Calculated properties

Zr4Rh3Pt in Pm was studied in r2SCAN, where its Re(ε) at 633 nm equals 6.1 and its imaginary part of the dielectric function at 633 nm equals 21.
Tl2MnCr2Se6 in C2/m, monoclinic was studied in HSE06, where its theoretical bandgap equals 0.00 eV.